Calculated properties

| Crystal | Symmetry | Functional | N(E) within ~0.4 eV of E_F [states/eV per atom] |
|---|---|---|---|
| Pd | Fm-3m | PBEsol | 1.757 |